DFT results

When the pre-reaction complex of the gas-phase protolysis Nb(OH)Cl4 + H2O → Nb(OH)2Cl3 + HCl (total electron spin 0) is calculated with ωB97X-D3(BJ), the molar entropy at 298 K and 1 bar referenced to the isolated reactants is -138.7 J/(mol K) and the sum of Hirshfeld charges on the atoms of the first reactant is -0.19 e.
When the pre-reaction complex of the gas-phase protolysis WO(OH)2Cl2 + H2O → WO(OH)3Cl + HCl (total electron spin 0) is calculated with ωB97X-D3(BJ), the molar entropy at 298 K and 1 bar referenced to the isolated reactants is -136.2 J/(mol K) and the sum of Hirshfeld charges on the atoms of the first reactant is -0.18 e.